First-principles data

Compound; Space group; System; Theory; Remark; Result; lab value
Cs2KCr3Te6; C2/m; -; WC; doubtful: it includes the strain energy of another functional's geometry; formation enthalpy -0.5 eV atom⁻¹; -
La4Zn4AlIn3; Pm; -; DFT (PBEsol); -; formation enthalpy -0.5 eV atom⁻¹; -
tantalum dihydride (TaH2); Fm-3m; (111) slab, thickness t = 5.2 Å; HSE06 hybrid DFT; -; calculated Eg 0.0 eV; -
lithium azide (LiN3); R-3m; (11-20) slab, thickness t = 6.5 Å; HSE06 hybrid DFT; -; ionization potential 7.0 eV; -
HfCu8In3; P1; neutral antisite Cu on the In sublattice (next to 12 Cu and 4 In), 36-site supercell; r²SCAN+SOC; -; mean density of states in a window of roughly ±0.4 eV centred on EF 0.235 states/eV per atom; -
GeBi4Te7; P-3m1; Si substituting for Te (site 2 of 4), 1 in 21; r²SCAN+rVV10; -; "calculated max. energy gap near EF 0.383 eV; calculated energy gap between occupied and unoccupied states 0.000 eV"; undoped GeBi4Te7 (P-3m1): band gap 0.21 eV (electrical resistivity)
Sc6AsS5; C2/m; -; DFT (PBEsol); -; "mean density of states in a window of roughly ±0.4 eV centred on EF 0.468 states/eV per atom; G_Hill 59.72 GPa; modulus of elasticity (Hill average) 150.9 GPa; polycrystalline Poisson's ratio ν (Hill average) 0.263; isotropic aggregate VP 6.824 km/s; aggregate shear-wave velocity VS 3.868 km/s"; -
Ta2AgAl3; P63/mmc; neutral Al-on-Ag antisite, 36-atom cell; r2SCAN meta-GGA; -; "mean radial displacement of the defect's first coordination shell (positive outward) 0.033 Å; largest displacement of a host atom 0.067 Å"; -
In2Si2O7; C2/m; Li substituting for In, 1 in 6; r2SCAN meta-GGA; -; "unit-cell edge length a 6.592 Å; b 8.692 Å; cell length c 4.736 Å; average distance from the dopant site to its 6 nearest neighbors 2.236 Å; change in average atomic volume 0.302 %"; -
La2Fe3(10-10) surface; P-3m1; thickness t = 3.5 Å; HISS; -; magnetic moment per atom 1.1 μB per atom; -
ZrSeTe; P6_3mc; -; DFT-LDA; doubtful: it includes the strain energy of another functional's geometry; formation enthalpy -1.1 eV atom⁻¹; -
NbRh; P4/mmm; W at the Nb position, 25% W substitution; r2SCAN meta-GGA; -; "unit-cell edge length a 2.815 Å; cell length c 3.874 Å; average distance from the dopant site to its 12 nearest neighbors 2.790 Å; change in average atomic volume -1.840 %"; -
SnAt2; P6_3mc; -; N12-SX; -; "calculated minimum direct energy gap 1.558 eV; hole conductivity effective mass (directional harmonic mean) 0.458 m₀"; -
Fr2CdSe2; Ibam; Hg at the Cd position, on 1 of 6 sublattice sites; r2SCAN meta-GGA; -; "unit-cell edge length a 7.734 Å; b 14.87 Å; cell length c 7.097 Å; average distance from the dopant site to its 4 nearest neighbors 2.733 Å; change in average atomic volume 0.265 %"; -
Zr2FePtSb2; I-42d; -; r2SCAN meta-GGA; -; hole conductivity effective mass (directional harmonic mean) 1.156 m₀; -
Ta5VC3; P3m1; neutral missing Ta atom (site 1 of 5), 36-atom cell, chemical potentials of the pure elements; HSE06 hybrid DFT; doubtful: it includes the strain energy of another functional's geometry; formation enthalpy 5.8 eV; -